At the DD-r2SCAN level, a vacant O site complexed with Sn incorporated on the In sublattice in c-diindium trioxide (In site surrounded by 6 O atoms averaging 2.19 Å away, m_tot(q = +2) = 1 μB, m_tot(q = +1) = 0 μB) (remark: one charge is never the lowest (negative U); the pair isn't bound at some charges; the host also self-traps holes; such values missed their lab check) shows a vertical emission energy for radiative hole capture at charge state +1 of 1.66 eV.
At the r²SCAN level, a vacant N site complexed with P incorporated on the N sublattice in wurtzite gallium mononitride in #186 (net spin moment: 0 μB for charge +3, 1 μB for charge +2) (remark: one charge is never the lowest (negative U); one charge would lose its carrier to a band; such energies were too low in their lab check) shows a vertical PL energy, conduction band electron captured by the defect at q = +3 of 1.60 eV and an E_abs for hole photoemission to the valence band from q = +3 (vertical) of 0.76 eV.
According to r²SCAN, Cl at an interstitial site complexed with substitutional Bi in diamond cubic elemental silicon (net spin moment: 1 μB for charge +1, 0 μB for charge 0) (remark: it has rearranged away from the named sites; one charge is never the lowest (negative U); the pair isn't bound at some charges; such energies were too low in their lab check) has a vertical PL energy, conduction band electron captured by the defect at q = +1 of 0.44 eV, a vertical excitation energy from the defect level to the CBM, initial charge state 0 of 0.66 eV, a vertical emission energy for radiative hole capture at charge state 0 of 0.12 eV and an E_abs for hole photoemission to the valence band from q = +1 (vertical) of 0.33 eV.
According to r²SCAN, interstitial Pt in alpha-Al2O3 in R-3c (net spin 1 μB at charge -1 and 0 μB at charge -2, in a metastable form at charge -1) (remark: one charge is never the lowest (negative U); such energies were too low in their lab check) has a vertical PL energy, conduction band electron captured by the defect at q = -1 of 1.03 eV, a vertical excitation energy from the defect level to the CBM, initial charge state -2 of 5.14 eV, a vertical emission energy for radiative hole capture at charge state -2 of 2.01 eV and an E_abs for hole photoemission to the valence band from q = -1 (vertical) of 6.12 eV.
At the DD-r2SCAN level, a vacant Ga site complexed with Hf incorporated on the Ga sublattice in β-gallium sesquioxide (4-fold O-coordinated Ga site (mean distance 1.84 Å) and 4-fold O-coordinated Ga site (mean distance 1.84 Å), total magnetic moment 2 μB for q = +2 and 1 μB for q = +1) (remark: one charge is never the lowest (negative U); the pair isn't bound at some charges; such values missed their lab check) shows a vertical PL energy, conduction band electron captured by the defect at q = +2 of 0.87 eV and a vertical excitation energy from the defect level to the CBM, initial charge state +1 of 5.18 eV.
At the DD-r2SCAN level, Ru incorporated on the In sublattice in zinc-blende indium monophosphide (net spin moment: 0 μB for charge +1, 1 μB for charge 0) (remark: such values missed their lab check) shows a vertical PL energy, conduction band electron captured by the defect at q = +1 of 0.42 eV, a vertical excitation energy from the defect level to the CBM, initial charge state 0 of 0.79 eV, a vertical emission energy for radiative hole capture at charge state 0 of 0.68 eV and an E_abs for hole photoemission to the valence band from q = +1 (vertical) of 1.06 eV.
According to HISS, S on O's site in rutile SnO2 in P42/mnm (net spin 1 μB at charge +5 and 0 μB at charge +4) (remark: one charge is never the lowest (negative U); the same atoms are lower as another defect; it has rearranged away from the named sites; an unsure charge correction; such values missed their lab check) has a vertical PL energy, conduction band electron captured by the defect at q = +5 of 1.08 eV and an E_abs for hole photoemission to the valence band from q = +5 (vertical) of 2.97 eV.
According to DD-r2SCAN, a vacant O site complexed with S incorporated on the O sublattice in m-hafnium(IV) oxide (O sites: CN = 3 to Hf, d_avg = 2.08 Å, and CN = 3 to Hf, d_avg = 2.08 Å, M = 1 μB (q = +1), 0 μB (q = 0), metastable at q = 0) (remark: the host also self-traps holes; such values missed their lab check) has a vertical emission energy for radiative hole capture at charge state 0 of 4.04 eV and an E_abs for hole photoemission to the valence band from q = +1 (vertical) of 5.87 eV.
At the DD-r2SCAN level, F incorporated on the O sublattice complexed with C incorporated on the Si sublattice in α-quartz silicon(IV) oxide (total magnetic moment 0 μB for q = +1 and 1 μB for q = 0, metastable configuration at q = 0) (remark: such values missed their lab check) shows a vertical PL energy, conduction band electron captured by the defect at q = +1 of 1.68 eV, a vertical excitation energy from the defect level to the CBM, initial charge state 0 of 6.65 eV, a vertical emission energy for radiative hole capture at charge state 0 of 3.93 eV and an E_abs for hole photoemission to the valence band from q = +1 (vertical) of 8.90 eV.
According to DD-r2SCAN, Se on O's site in monoclinic ZrO2 in P21/c (on the O site with 3 Zr neighbours at a mean 2.09 Å, net spin 0 μB at charge +8 and 1 μB at charge +7) (remark: it has rearranged away from the named sites; one charge is never the lowest (negative U); an unsure charge correction; such values missed their lab check) has a vertical PL energy, conduction band electron captured by the defect at q = +8 of 2.34 eV.
At the HSE06 level, Cu on Hf's site in HfSiO4 in I41/amd (net spin 2 μB at charge -1 and 1 μB at charge -2) (remark: such energies were too low in their lab check) shows a vertical PL energy, conduction band electron captured by the defect at q = -1 of 4.54 eV, a vertical excitation energy from the defect level to the CBM, initial charge state -2 of 6.84 eV, a vertical emission energy for radiative hole capture at charge state -2 of 0.40 eV and an E_abs for hole photoemission to the valence band from q = -1 (vertical) of 2.70 eV.
At the HSE06 level, Zn on Si's site in 3C-SiC in F-43m (net spin 3 μB at charge +1 and 2 μB at charge 0) (remark: such energies were too low in their lab check) shows a vertical PL energy, conduction band electron captured by the defect at q = +1 of 1.56 eV, a vertical excitation energy from the defect level to the CBM, initial charge state 0 of 2.17 eV, a vertical emission energy for radiative hole capture at charge state 0 of 0.06 eV and an E_abs for hole photoemission to the valence band from q = +1 (vertical) of 0.67 eV.
At the HISS level, Si on Ga's site next to a vacancy of In in InGaZnO4 in P2/m (with its cations ordered, on the In site with 6 O neighbours at a mean 2.19 Å, net spin 2 μB at charge +2 and 1 μB at charge +1) (remark: the same atoms are lower as another defect; such values missed their lab check) shows a vertical PL energy, conduction band electron captured by the defect at q = +2 of 1.55 eV and an E_abs for hole photoemission to the valence band from q = +2 (vertical) of 2.49 eV.
At the DD-r2SCAN level, Ti incorporated on the Si sublattice complexed with Mg incorporated on the Si sublattice in beta-trisilicon tetranitride in #176 (net spin moment: 1 μB for charge +1, 0 μB for charge 0) (remark: such values missed their lab check) shows a vertical PL energy, conduction band electron captured by the defect at q = +1 of 5.25 eV and an E_abs for hole photoemission to the valence band from q = +1 (vertical) of 1.70 eV.
At the HSE06 level, C incorporated on the Al sublattice in wurtzite aluminium nitride in #186 (net spin moment: 1 μB for charge +2, 0 μB for charge +1) (remark: such energies were too low in their lab check) shows a vertical PL energy, conduction band electron captured by the defect at q = +2 of 3.85 eV and an E_abs for hole photoemission to the valence band from q = +2 (vertical) of 1.74 eV.
At the DD-r2SCAN level, Fe incorporated on the La sublattice in hexagonal lanthanum sesquioxide in #164 (net spin moment: 4 μB for charge -1, 3 μB for charge -2) (remark: it has rearranged away from the named sites; the host also self-traps holes; such values missed their lab check) shows a vertical emission energy for radiative hole capture at charge state -2 of 3.25 eV.
At the DD-r2SCAN level, Cu incorporated on the Ti sublattice in rutile titanium(IV) oxide (net spin moment: 4 μB for charge +1, 3 μB for charge 0) (remark: the same atoms are lower as another defect; depends on the cell's size; such values missed their lab check) shows a vertical PL energy, conduction band electron captured by the defect at q = +1 of 1.81 eV.
According to HISS, C at an interstitial site in cubic gallium monoarsenide (total magnetic moment 1 μB for q = +1 and 2 μB for q = 0, metastable configuration at q = +1) (remark: the spin is unsure; such values missed their lab check) has a vertical PL energy, conduction band electron captured by the defect at q = +1 of 1.27 eV, a vertical excitation energy from the defect level to the CBM, initial charge state 0 of 1.62 eV, a vertical emission energy for radiative hole capture at charge state 0 of 0.10 eV and an E_abs for hole photoemission to the valence band from q = +1 (vertical) of 0.45 eV.
At the HISS level, a vacant Ti site in tetragonal strontium titanium trioxide (net spin moment: 1 μB for charge -3, 0 μB for charge -4) (remark: one charge is never the lowest (negative U); depends on the cell's size; may include a distortion of the host itself; such values missed their lab check) shows a vertical PL energy, conduction band electron captured by the defect at q = -3 of 1.14 eV and an E_abs for hole photoemission to the valence band from q = -3 (vertical) of 2.91 eV.
At the HSE06 level, Au incorporated on the Hf sublattice in HfZrO4 (hafnium zirconate) in #7 (net spin moment: 0 μB for charge -3, 1 μB for charge -4) (remark: it has rearranged away from the named sites; one charge is never the lowest (negative U); the host also self-traps holes; such energies were too low in their lab check) shows a vertical emission energy for radiative hole capture at charge state -4 of 3.76 eV.
According to r²SCAN, substitutional Cl in C (carbon) in #227 (net spin moment: 3 μB for charge 0, 2 μB for charge -1) (remark: the spin is unsure; such energies were too low in their lab check) has a vertical PL energy, conduction band electron captured by the defect at q = 0 of 0.53 eV, a vertical excitation energy from the defect level to the CBM, initial charge state -1 of 1.34 eV, a vertical emission energy for radiative hole capture at charge state -1 of 3.02 eV and an E_abs for hole photoemission to the valence band from q = 0 (vertical) of 3.83 eV.
At the DD-r2SCAN level, Mn incorporated on the Y sublattice in cubic yttrium sesquioxide (Y site surrounded by 6 O atoms averaging 2.28 Å away, m_tot(q = +1) = 3 μB, m_tot(q = 0) = 4 μB) (remark: the host also self-traps holes; such values missed their lab check) shows a vertical emission energy for radiative hole capture at charge state 0 of 0.88 eV and an E_abs for hole photoemission to the valence band from q = +1 (vertical) of 4.09 eV.